Computed values

With PBEsol+U+V, we obtain for NaCuFe2O4 (space group P-3m1) (element: Fe) a mean U_LR of 5.88 eV, an average intersite interaction V with the ligands from linear-response theory of 0.91 eV and a d character of the VBM (PBEsol+U+V) of 77 %.

Calculations on monoclinic MnO3Te (space group Cc) (element: Mn) with PBEsol+U+V yield a mean U_LR of 6.68 eV, an average intersite interaction V with the ligands from linear-response theory of 0.87 eV and a d character of the VBM (PBEsol+U+V) of 21 %.

With PBEsol+U+V, we obtain for alpha-Fe2O3 (element: Fe) a mean U_LR of 6.23 eV, an average intersite interaction V with the ligands from linear-response theory of 1.09 eV and a d character of the VBM (PBEsol+U+V) of 17 %.

Calculations on Li3MnPS (space group P4/nmm) (element: Mn) with PBEsol+U+V yield a mean U_LR of 5.65 eV, an average intersite interaction V with the ligands from linear-response theory of 0.35 eV and a d character of the VBM (PBEsol+U+V) of 23 %.

With PBEsol+U+V, we obtain for monoclinic Mg3Mn2O6V (space group C2) (element: V) a mean U_LR of 6.11 eV, an average intersite interaction V with the ligands from linear-response theory of 0.82 eV and a d character of the VBM (PBEsol+U+V) of 34 %.

With PBEsol+U+V, we obtain for monoclinic Co2O3 (space group C2/m) (element: Co) a mean U_LR of 6.96 eV, an average intersite interaction V with the ligands from linear-response theory of 1.15 eV and a d character of the VBM (PBEsol+U+V) of 9 %.

With PBEsol+U+V, we obtain for Fe3VO6 (space group Pna21) (element: Fe) a mean U_LR of 6.18 eV, an average intersite interaction V with the ligands from linear-response theory of 1.13 eV and a d character of the VBM (PBEsol+U+V) of 39 %.

Calculations on tetragonal MnO8V2Zr (space group I-4m2) (element: Mn) with PBEsol+U+V yield a mean U_LR of 6.78 eV, an average intersite interaction V with the ligands from linear-response theory of 0.96 eV and a d character of the VBM (PBEsol+U+V) of 16 %.

Calculations on RbFeSiO4 (space group Pna21) (element: Fe) with PBEsol+U+V yield a mean U_LR of 6.33 eV, an average intersite interaction V with the ligands from linear-response theory of 1.61 eV and a d character of the VBM (PBEsol+U+V) of 6 %.

Calculations on monoclinic BaCo2O4 (space group C2) (element: Co) with PBEsol+U+V yield a mean U_LR of 7.09 eV, an average intersite interaction V with the ligands from linear-response theory of 1.57 eV and a d character of the VBM (PBEsol+U+V) of 19 %.

Calculations on CuMn2F6 (space group C2/m) (element: Cu) with PBEsol+U+V yield a mean U_LR of 8.79 eV, an average intersite interaction V with the ligands from linear-response theory of 0.98 eV and a d character of the VBM (PBEsol+U+V) of 48 %.

With PBEsol+U+V, we obtain for orthorhombic CoCsO2 (space group Pna21) (element: Co) a mean U_LR of 7.33 eV, an average intersite interaction V with the ligands from linear-response theory of 1.77 eV and a d character of the VBM (PBEsol+U+V) of 17 %.

Calculations on K2CoGaO4 (space group C2) (element: Co) with PBEsol+U+V yield a mean U_LR of 7.04 eV, an average intersite interaction V with the ligands from linear-response theory of 1.56 eV and a d character of the VBM (PBEsol+U+V) of 17 %.

With PBEsol+U+V, we obtain for monoclinic Cl6CrMn (space group C2) (element: Mn) a mean U_LR of 6.55 eV, an average intersite interaction V with the ligands from linear-response theory of 0.38 eV and a d character of the VBM (PBEsol+U+V) of 9 %.

With PBEsol+U+V, we obtain for tetragonal CoCs2Mn2S4 (space group I-42d) (element: Mn) a mean U_LR of 5.78 eV, an average intersite interaction V with the ligands from linear-response theory of 0.32 eV and a d character of the VBM (PBEsol+U+V) of 16 %.

With PBEsol+U+V, we obtain for tetragonal MnO4V (space group I41md) (element: V) a mean U_LR of 7.10 eV, an average intersite interaction V with the ligands from linear-response theory of 1.51 eV and a d character of the VBM (PBEsol+U+V) of 1 %.